{"compound": "wurtzite ZnO", "space_group": "P63mc", "system": "vacancy of Zn, charge 0, spin 1, about Cs symmetry, nucleus: Zn with 4 O at 1.94 to 2.00 Å, 2.0 Å from the atom with the most spin, mean of 2 alike, the higher in isotropic coupling's size of 2 such", "method": "DD-PBE0 on HSE06 geometries", "quadrupole coupling eQVzz/h of ⁶⁷Zn [MHz]": 16.5, "net spin on the atom (in its Voronoi cell) [electrons]": 0.006}
{"compound": "indium gallium zinc oxide (InGaZnO4)", "space_group": "P2/m", "system": "Zn-Si pair (Zn_Ga–Si_Ga), Ga and Zn ordered in rows, charge +1, spin 1/2, about C1 symmetry, nucleus: Zn with 5 O at 1.95 to 2.17 Å, part of the defect, 2.15 Å from the atom with the most spin", "method": "DD-PBE0 on HSE06 geometries", "remark": "the sign means little, as η is near 1", "quadrupole coupling eQVzz/h of ⁶⁷Zn [MHz]": 19.0}